Computed values

Calculations on an O atom (bonded to 3 In; 3.54 Å from the defect) at an O vacancy with one H 2.0 Å away (charge -1; as H on metal; the missing O was bonded to 3 In and 1 Zn; the metals nearest to the vacant site are Zn at 1.5 Å, In at 2.0 Å, In at 2.3 Å, In at 2.8 Å and In at 3.0 Å) in amorphous In-Zn-O with In:Zn = 1:1 with HSE06 on r²SCAN geometries (remark: such values missed their lab check; a learned potential made the glass; it may ionize in a larger cell; metals trap two of the electrons, and in HSE06 such forms are almost never as stable as charge +1) yield a ¹⁷O quadrupole coupling constant (C_Q) of 4.84 MHz.
Calculations on an O atom (bonded to 3 Zn; 3.21 Å from the defect) at an O vacancy holding two H (charge 0; as two H on metals; the missing O was bonded to 2 Ga and 1 Zn; nearest metals Ga at 1.8 Å, Ga at 1.9 Å, Zn at 2.5 Å, Ga at 2.6 Å and Zn at 3.2 Å) in amorphous In-Ga-Zn oxide (In:Ga:Zn = 1:3:6) with r2SCAN (remark: such values missed their lab check; a learned potential made the glass) yield a ¹⁷O quadrupole coupling constant (C_Q) of 4.16 MHz and an asymmetry ηQ of the quadrupole coupling tensor of 0.43.